formula	case	method	remark	potential energy (relative to the slab at rest and the projectile far away) [eV]
MgO(100) surface without adsorbates	one impact of a neutral 15 eV Ar atom, incident along the normal, aimed at a point 0.1 Å from the middle of the widest gap between the top atoms, on a line that passes 1.40 Å from O at the top and 1.45 Å from Mg at the top, slab at 0 K, at the moment of the greatest force on the projectile	r²SCAN	not checked against measurements; one trajectory, not a mean	8.15
GaN(0001), with three Cl for every four top Ga atoms	one impact of a neutral 5 eV H atom, incident along the normal, on a line that passes 1.42 Å from Cl 1.8 Å above the top and 0.16 Å from Ga 0.1 Å below the top, slab at 0 K, at the moment of the greatest force on the projectile	r²SCAN+rVV10 on r²SCAN geometries	not checked against measurements; one trajectory, not a mean	3.82
α-quartz SiO2(0001) with 9.7 geminal silanols per nm² and an OH-for-Cl exchange density of 6.3 nm⁻²	one impact of a neutral 25 eV Ar atom, incident along the normal, aimed at a point 0.1 Å from the highest Si atom, on a line that passes 1.97 Å from Cl 2.7 Å above the top and 1.32 Å from H 1.7 Å above the top, slab at 0 K, at the moment of the greatest force on the projectile	r²SCAN+rVV10 on r²SCAN geometries	not checked against measurements; one trajectory, not a mean	11.39
(100)-oriented silicon with 13.5 × 10¹⁴ fluorine atoms/cm² added to its bare p(2×2) asymmetric-dimer surface	one impact of a neutral 25 eV Xe atom, incident along the surface normal, on a trajectory passing 0.72 Å from the F atom 1.0 Å above the top and 1.81 Å from the Si atom 0.2 Å below the top, substrate at 0 K, at the moment of maximum force on the projectile	PBEsol on r²SCAN geometries	not checked against measurements; one trajectory, not a mean	5.03